{"formula": "Pb₃Ga₄Al₆HfO₂₀", "sg": "C2/m", "xc": "HSE06", "theoretical minimum vertical gap between the valence and conduction bands [eV]": 4.41}